With PBEsol at r2SCAN's lattice, we obtain for a nearest-neighbor O_C–B_C pair in 4H-silicon carbide in P63mc, no. 186 (4H polytype, charge -1, C1 symmetry, atom: the defect's O, with 2 Si as neighbours) an Einstein wavenumber ν̃_E in the stiffest direction with the remaining atoms held fixed of 792 1/cm.

With ωB97X-D3(BJ), we obtain for the bimolecular oxidative-addition reaction between Ru(CH2CHCH2)2(g) and H2(g) producing RuH2(CH2CHCH2)2(g) a TS entropy at 298 K and 1 bar relative to separated reactants (singlet pathway, step 2 of 2) of -121.7 J/(mol K) and a change in zero-point energy from the free reactants to the transition state of step 2 of 2 on the singlet surface of 15.8 kJ mol⁻¹.

With r2SCAN+rVV10, we obtain for the ligand transfer O* + TiF4 → O-TiF3* + F*, which hands F to a top Mo atom (originally bonded to 6 O) on MoO3(010) (α phase, bare surface) (1.29 nm² cell) (remark: the slab may be too thin) a d_F-Mo (new bond, product) of 1.89 angstrom and a d_Ti-O (new bond, product) of 1.89 angstrom.

With ωB97M-V//PBE0-D3(BJ), we obtain for the gas-phase reaction [BMe2Cl]2 → 2 BMe2Cl (remark: not checked against measurements; the dimer is a loose pair) an enthalpy change of dissociation at 298 K of 13.3 kJ mol⁻¹, a reaction Gibbs free energy at 298 K and 1 bar of -26 kJ mol⁻¹, a reaction Gibbs free energy at 500 K and 1 bar of -59 kJ mol⁻¹ and a reaction Gibbs free energy at 700 K and 1 bar of -92 kJ mol⁻¹.

With ωB97M-V//ωB97X-D3(BJ), we obtain for gaseous TaO2I (name: iododioxotantalum) a cation relaxation energy (E_relaxed − E_neutral geometry) of -0.37 eV and a negative-ion energy change on relaxing from the neutral's geometry of -0.19 eV.

Calculations on an In atom (bonded to 6 O; 2.61 Å from the defect) at interstitial H (charge -1; as a hydroxyl; nearest metals Ga at 2.6 Å, In at 2.6 Å, In at 2.6 Å, In at 2.7 Å and In at 3.2 Å) in amorphous InGaO_x (In/Ga = 1/1) with HSE06 on r2SCAN geometries (remark: such values missed their lab check, which had only other elements; a learned potential made the glass; it may ionize in a larger cell; metals trap two of the electrons, and in HSE06 such forms are almost never as stable as charge +1) yield a C_Q(¹¹⁵In) of 244 MHz.

With ωB97M-V//ωB97X-D3(BJ), we obtain for gaseous FeF(CO)3 (name: tricarbonylfluoroiron) (remark: a ground state's spin is unsure) a multiplicity of the most stable spin state of 4.

Calculations on the gas-phase dissociative ionization e⁻ + Nb(NtBu)(NEt2)3 → Nb(NEt2)3⁺ (rearranged) + NtBu + 2 e⁻ with B2GP-PLYP-D3(BJ)//ωB97X-D3(BJ) (remark: not checked against measurements) yield a 0 K thermochemical threshold energy of 10.78 eV.

Calculations on a Ga atom (neighbours O at 1.82, 1.87, 2.06 and 2.34 Å; H at 1.55 Å; nearest metal Ga at 2.87 Å; 1.55 Å from the defect) at an O vacancy holding two H (charge 0; as two H on metals; the missing O was bonded to 1 In and 2 Ga; nearest metals Ga at 1.9 Å, Ga at 2.0 Å, In at 2.3 Å, In at 3.2 Å and Ga at 3.2 Å) in amorphous InGaO_x (In/Ga = 3/1) with r2SCAN (remark: not checked against measurements; a learned potential made the glass; with the core hole its sign may differ) yield an initial-state Ga 1s core-level shift (CLS) from the mean Ga binding energy in the defect-free film of 0.15 eV and an initial-state ΔBE(Ga 1s) vs. the same atom without the defect of -0.18 eV.

With HSE06-D3(BJ)//r2SCAN+rVV10, we obtain for the reaction O-H* + SiMe2(C2H4CF3)(NMe2) → O-SiMe2(C2H4CF3)* + HNMe2 (SiMe2(C2H4CF3)(NMe2) = (dimethylamino)dimethyl(3,3,3-trifluoropropyl)silane) on methylated amorphous SiO2 (a model of SiOCH), with 2.8 Si-CH3 and 1.4 OH per nm² (1.45 nm² cell) (remark: r2SCAN+rVV10 missed its lab check on barriers; one patch of a glass that a learned potential made; the slab may have a lower form) a transition-state energy relative to the adsorbed state of 0.56 eV and an apparent activation energy relative to the separated reactants of -0.39 eV.

Calculations on the initial complex formed between PtCl2(CO) and N2H4 in the gas phase before the oxidative-addition step that yields Pt(NH2)2Cl2(CO) (singlet) with ωB97X-D3(BJ) yield an entropy with respect to the infinitely separated reactants (298 K, 1 bar) of -164.5 J/(mol K) and a Hirshfeld charge of the first reactant fragment of -0.28 e.

Calculations on monoclinic (P21/c) HfO2 with Y on 12.5% of the cation sites and compensating vacancies on 3.12% of the O sites, with the dopants filling adjacent cation planes in turn, normal to the polar phase's c axis (stress-free, Hf28Y4O62 cell) with r2SCAN yield a one third of the trace of the static dielectric tensor at fixed strain of 20.0, a lowest eigenvalue of the clamped static dielectric tensor of 17.2, an intermediate principal clamped static permittivity ε^S of 18.8 and a largest principal static dielectric constant at fixed strain of 24.1.

With RPBE on rescaled r2SCAN geometries, we obtain for an additional C atom in a-Ta2N (in one cell, at the most stable site, with nearby atoms Ta 2.24, Ta 2.28, Ta 2.31, Ta 2.37, Ta 2.40, Ta 2.41, Ta 2.54 Å away, without zero-point energy) (remark: not checked against measurements; a learned potential made the glass) a solution energy at the most stable site (per atom, from diamond) of -0.98 eV.

Calculations on a T-phase (P42/nmc) ZrO2 (110) film with 6 layers of metal ions and vacuum on both sides (indexed on a 3.6 × 3.6 × 5.2 Å cell, at +3% biaxial strain, bare, held to its symmetry) with r2SCAN+rVV10 (remark: not checked against measurements; keeps its phase only while its symmetry is held) yield an average surface M–O_2c bond length of 2.08 angstrom, an average Bader charge of 2-fold coordinated surface O of -1.27 e, an average surface M–O_3c bond length of 2.21 angstrom and an average Bader charge of 3-fold coordinated surface O of -1.36 e.

Calculations on the reaction MoO2Cl2 → MoOCl2(H)* + O* (in which the surface's Si-Si bond parts, with what it took from the surface in brackets) on Si(100)-(2×1):OH,H (one pair per dimer, OH confined to one side of the dimer row) (1.18 nm² cell, gas at 10 Pa) with transition-state theory on HSE06-D3(BJ)//r2SCAN+rVV10 (remark: r2SCAN+rVV10 missed its lab check on sticking probabilities; with estimated vibrations) yield a log10 of the surface reaction rate constant relative to the adsorbed state, k in s⁻¹, T = 250 °C of 2.7.

Calculations on gaseous BiI2 (name: bismuth diiodide) with B2GP-PLYP-D3(BJ)//ωB97X-D3(BJ) (remark: not checked against measurements; probably a little low, as the bonds to iodine come out too short) yield a vertical electron affinity of 2.06 eV and a vertical detachment energy (VDE) of the anion of 3.33 eV.